Calculated properties

Calculations on B on C's site next to interstitial H in 3C-SiC (F-43m) (3C polytype, charge +1, spin 1/2, about C2v symmetry, nucleus: Si with 3 C at 1.87 to 1.88 Å and 1 B at 2.01 Å, 2.01 Å from the atom with the most spin, mean of 2 alike) with PBEsol on HSE06 geometries (remark: probably depends on the cell's size; the isotropic part lacks core polarization) yield a ²⁹Si isotropic hyperfine coupling constant of -1.14 MHz and a b(²⁹Si) (A∥ = a + 2b) of -6.61 MHz.